N interstitial at the Σ3 (111)[11̄0] symmetric tilt grain boundary in CsCl-type IrAl, A = 0.62 nm² per solute by RPBE (remark: not checked against measurements) => lowest segregation energy relative to an interstitial site in bulk IrAl (negative = favored) -1.99 eV